Computed values

Within MACE-MPA-0 (machine-learned potential), orthorhombic Mn2 Pt5 Zn1 (Pbam) is found to have a Hill shear modulus of 78.47 GPa, a Young's modulus E in the Hill approximation of 210.0 GPa, a Poisson's ratio from the Hill-averaged bulk and shear moduli of 0.338, a longitudinal acoustic velocity (polycrystalline average) of 4.490 km s⁻¹, a speed of sound (shear waves, polycrystal) of 2.219 km s⁻¹ and a θ<sub>D</sub> from elastic constants of 300.8 K.
Within SevenNet-0 (machine-learned potential), tetragonal Ge3 Mo1 Nb4 (I4/mcm) is found to have a Hill shear modulus of 43.47 GPa, a Young's modulus E in the Hill approximation of 120.5 GPa, an elastic stiffness coefficient c<sub>11</sub> of 265.1 GPa, an elastic stiffness coefficient c<sub>12</sub> of 147.8 GPa, an elastic stiffness coefficient c<sub>13</sub> of 135.2 GPa and an elastic stiffness coefficient c<sub>33</sub> of 228.8 GPa.
perovskite YRuO<sub>3</sub> was studied in MACE-MPA-0 (machine-learned potential), where its Hill shear modulus equals 49.62 GPa, its Young's modulus E in the Hill approximation equals 137.0 GPa, its Poisson's ratio from the Hill-averaged bulk and shear moduli equals 0.381, its longitudinal acoustic velocity (polycrystalline average) equals 6.182 km s⁻¹, its speed of sound (shear waves, polycrystal) equals 2.714 km s⁻¹ and its θ<sub>D</sub> from elastic constants equals 401.5 K.
Within DFT (PBEsol), tetragonal Ge1 O8 Si1 Sn2 (I-4m2) is found to have a Hill shear modulus of 81.33 GPa, a Young's modulus E in the Hill approximation of 214.5 GPa, an elastic stiffness coefficient c<sub>11</sub> of 341.4 GPa, an elastic stiffness coefficient c<sub>12</sub> of 73.09 GPa, an elastic stiffness coefficient c<sub>13</sub> of 137.9 GPa and an elastic stiffness coefficient c<sub>33</sub> of 424.7 GPa.
cubic Nb5 Ta3 (Im-3m) was studied in PET-OMat-S (machine-learned potential), where its Hill shear modulus equals 15.82 GPa, its Young's modulus E in the Hill approximation equals 46.08 GPa, its elastic stiffness coefficient c<sub>11</sub> equals 223.9 GPa, its elastic stiffness coefficient c<sub>12</sub> equals 149.7 GPa, its elastic stiffness coefficient c<sub>44</sub> equals 8.18 GPa and its largest normal-mode wavenumber at the simulation cell's Brillouin-zone center equals 198.8 cm⁻¹.
Within MACE-MPA-0 (machine-learned potential), orthorhombic Rh2 Ru1 Ta1 (Cmcm) is found to have a Hill shear modulus of 124.2 GPa, a Young's modulus E in the Hill approximation of 327.2 GPa, a largest normal-mode wavenumber at the simulation cell's Brillouin-zone center of 237.1 cm⁻¹, an enthalpy of mixing ΔH<sub>mix</sub> from the P63/mmc end members TaRh<sub>3</sub> and TaRu<sub>3</sub> of -2.681 meV atom⁻¹, a Poisson's ratio from the Hill-averaged bulk and shear moduli of 0.318 and a longitudinal acoustic velocity (polycrystalline average) of 5.828 km s⁻¹.
Ti4Pt3NiGe4 (P-4m2) was studied in MACE-MPA-0 (machine-learned potential), where its Hill shear modulus equals 53.75 GPa, its Young's modulus E in the Hill approximation equals 144.5 GPa, its elastic stiffness coefficient c<sub>11</sub> equals 228.3 GPa, its elastic stiffness coefficient c<sub>12</sub> equals 102.3 GPa, its elastic stiffness coefficient c<sub>13</sub> equals 129.5 GPa and its elastic stiffness coefficient c<sub>33</sub> equals 209.0 GPa.
Within HSE06 hybrid DFT, Ga5Sb3Se3 (Pmm2) is found to have a Hill shear modulus of 21.94 GPa, a Young's modulus E in the Hill approximation of 55.00 GPa, a Poisson's ratio from the Hill-averaged bulk and shear moduli of 0.254, a longitudinal acoustic velocity (polycrystalline average) of 3.623 km s⁻¹, a speed of sound (shear waves, polycrystal) of 2.081 km s⁻¹ and a θ<sub>D</sub> from elastic constants of 225.7 K.